Simulation summary

| crystal | symmetry | case | theory | result |
|---|---|---|---|---|
| BaRu$_{2}$As$_{2}$ (barium ruthenium arsenide) | - | (101) thin film, thickness: approx. 8 Å, indexing: ordered cell, substitution: P for outermost As | BLYP | density of states within about 0.2 eV of the Fermi level 0.838 states/eV per atom |
| orthorhombic ordered Ba$_{0.25}$Sr$_{0.75}$O$_{2}$ | Pmm2 | - | PBEsol | hole mass (harmonic mean over directions) 2.176 m_e; median energy of the optical transitions 9.347 eV |